DFT results

Within PBEsol, AuAgSn$_{2}$ (space group P$\bar{3}$m1) is found to have a density of electronic states g(E) within roughly 0.2 eV on either side of the Fermi level of 0.387 states/eV per atom and a ⟨v$_{F}$⟩ of 9.993 10⁵ m/s. L10 PdPt (space group P4/mmm) was studied in r²SCAN, where its density of electronic states g(E) within roughly 0.2 eV on either side of the Fermi level equals 1.702 states/eV per atom and its ⟨v$_{F}$⟩ equals 3.497 10⁵ m/s. MnFePt$_{6}$ (space group Fm$\bar{3}$m) was studied in PBE, where its density of electronic states g(E) within roughly 0.2 eV on either side of the Fermi level equals 0.840 states/eV per atom, its spin polarization near the Fermi level equals -1.03 % and its maximum atom-resolved spin moment equals 3.728 μB. Ti$_{2}$HfCN$_{2}$ (space group I4/mmm) was studied in PBEsol, where its density of electronic states g(E) within roughly 0.2 eV on either side of the Fermi level equals 0.366 states/eV per atom.